DFT results

1. rhombohedral Ga$_{2}$Al$_{2}$As$_{3}$Sb (space group R3m): GW (G0W0 from HSE06) calculated E$_{g}$ (direct) 1.239 eV
2. monoclinic Sc$_{2}$TiC$_{2}$ (space group C2/m): r²SCAN electronic DOS in a window of about ±0.2 eV centered on the Fermi energy 0.329 states/eV per atom